Computed values

* monoclinic TiCu2Se3 in C2/m, Cu interstitial: r2SCAN with HSE06 band edges charge-state transition level (+/0) referenced to the VBM 0.74 eV, charge-state transition level (+/0) under the CBM 0.10 eV